Simulation summary

rev-vdW-DF2 predicts that the band of the bend of OH bonded to Hf and Si (one mode per cell) at the reacting site before the step O-HfCl3* + H2Se → O-HfCl2(SeH)* + HCl (earlier: HfCl4 binds at O-H and loses Cl as HCl) on α-cristobalite SiO2(101) slab bearing 4.9 single silanols (≡Si-OH) per square nanometer of surface (supercell cross-section 1.6 nm²) (remark: not checked against measurements) has a per-cell infrared absorption intensity for light polarized normal to the surface of 83 km/mol.